First-principles data

We ran r2SCAN meta-GGA on an O_3≡Si• defect near the SiO2/Si(111) interface (model 2) (1.2 Å into the a-SiO2 from interface 1) (remark: one site in one model; one charge is only metastable; a nearby site is lower; a lower state of another sort isn't counted; the same calculation in HSE06 missed its lab check) and found that its defect level (0/-1) above EV of silicon is 1.30 eV.